Simulation summary

| Crystal | Symmetry | Theory | Cell volume per atom [Å^3/atom] |
|---|---|---|---|
| Sc6Ti21C26 | Fm-3m | r2SCAN | 10.8 |